We ran HISS on interstitial H near the interface of nitrided SiO2 on 4H-SiC(11-20) (1.5 Å into the 4H-SiC from interface 2, bonded to 1 N at charge +1, bonded to 2 Si at charge -1) (remark: one site in one model; a metastable level in HSE06; the same calculation in HSE06 missed its lab check) and found that its transition level above valence band of 4H-SiC (+1/0) is 2.34 eV.